{"formula": "Al2MoO6", "sg": "P4_2/mnm, no. 136", "xc": "LAK", "hole mass (harmonic mean over directions) [m_e]": 1.744}
{"formula": "Pb2Sn2Se3Te", "sg": "Amm2", "xc": "r2SCAN+rVV10", "hole mass (harmonic mean over directions) [m_e]": 0.111}